Calculated properties

When a Ni substitutional on Cd in wurtzite CdSe (P63mc) is calculated with r2SCAN+rVV10, the Bader charge of the Ni atom (defect charge +1) is 0.73 e and the Bader charge of the Ni atom (defect charge 0) is 0.74 e.
We ran r2SCAN on a Ni interstitial defect in zinc blende ZnS and found that its Bader charge of the Ni atom (defect charge +2) is 0.77 e, its Bader charge of the Ni atom (defect charge +1) is 0.44 e and its Bader charge of the Ni atom (defect charge 0) is 0.15 e.
When a Ni substitutional on Ti in tetragonal BaTiO3 is calculated with r2SCAN (remark: the perfect host is probably unstable at 0 K; this charge state isn't settled), the Bader charge of the Ni atom (defect charge +2) is 1.53 e.
We ran r2SCAN on a Ni substitutional on Zr in ordered PbZr0.5Ti0.5O3 (R3m) (remark: this charge state isn't settled) and found that its Bader charge of the Ni atom (defect charge +6) is 1.57 e, its Bader charge of the Ni atom (defect charge 0) is 1.55 e, its Bader charge of the Ni atom (defect charge -2) is 1.29 e and its Bader charge of the Ni atom (defect charge -4) is 0.46 e.